First-principles data

gaseous IrO2H2, name: dihydridodioxoiridium / ωB97M-V//ωB97X-D3(BJ) (remark: not checked against measurements; unsure, as CCSD(T) disagrees) / vertical IE 9.79 eV / adiabatic IP 9.40 eV